First-principles data

Ba3Sr3BiSb2Cl3 in Cm, No. 8 by LDA (remark: doubtful: it includes the strain energy of another functional's geometry) → ΔH_mix relative to BaSrSbCl (R3m) and BaSrBiCl (R3m) 0.177 meV atom⁻¹